Ti₆O₁₁ (#12) by r²SCAN+U (remark: the magnetic order is undecided) → net spin moment 0.12 μB per atom
boron fluoride oxide (#36) by HSE06+D3 → net spin moment 0.00 μB per atom
AlOF (Pmmn) by HSE06+D3 → net spin moment 0.00 μB per atom
Zr₂NiZnB₂ (#38) by r2SCAN → net spin moment 0.00 μB per atom